Simulation summary

HSE06 ΔSCF on r2SCAN geometries run on β-silicon nitride [P63/m, hexagonal], nitrogen vacancy paired with a phosphorus-for-silicon substitution (V_N–P_Si), charge 0, on the N site with 3 Si at 1.73 to 1.74 Å, atom: P with 3 N at 1.71 to 1.72 Å, part of the defect (remark: such values missed their lab check, which had only other elements) finished: P 2p XPS chemical shift vs. P on the Si site (q = +1) = -2.92 eV